{"compound": "tetragonal BiInCs2", "space_group": "I41cd", "method": "r2SCAN+rVV10", "density [g/cm³]": 5.28, "energy above competing phases [meV/atom]": 81, "cohesive energy [eV/atom]": 2.12}
{"compound": "CoMnSc2O6", "space_group": "P31m", "method": "r2SCAN+U", "density [g/cm³]": 4.59, "energy above competing phases [meV/atom]": 66}
{"compound": "monoclinic SnCa4O5", "space_group": "C2/m", "method": "r2SCAN", "density [g/cm³]": 3.94, "energy above competing phases [meV/atom]": 67, "cohesive energy [eV/atom]": 5.40, "states at Fermi level [per eV per atom]": 0.03}
{"compound": "TeO2", "space_group": "Pnma", "method": "r2SCAN+D4", "density [g/cm³]": 6.15, "energy above competing phases [meV/atom]": 71, "experimental value": "TeO2 (α (paratellurite), P41212): density = 6 g/cm³ (single crystal)"}
{"compound": "triclinic Cu3Si4O12H2", "space_group": "P-1", "method": "r2SCAN+U+rVV10", "density [g/cm³]": 3.69, "energy above competing phases [meV/atom]": 16}
{"compound": "orthorhombic AlLaCa3As4", "space_group": "Pnnm", "method": "r2SCAN", "density [g/cm³]": 4.12, "energy above competing phases [meV/atom]": 55, "cohesive energy [eV/atom]": 4.15}
{"compound": "rhombohedral SnNi2PbO6", "space_group": "R3", "method": "r2SCAN+U", "density [g/cm³]": 7.81, "energy above competing phases [meV/atom]": 17}
{"compound": "monoclinic ordered Zr0.5Ti0.5O2", "space_group": "P2/c", "method": "r2SCAN", "density [g/cm³]": 4.37, "energy above competing phases [meV/atom]": 50, "cohesive energy [eV/atom]": 7.11, "experimental value": "Zr0.5Ti0.5O2 (orthorhombic, Pbcn): density = 5.06 g/cm³"}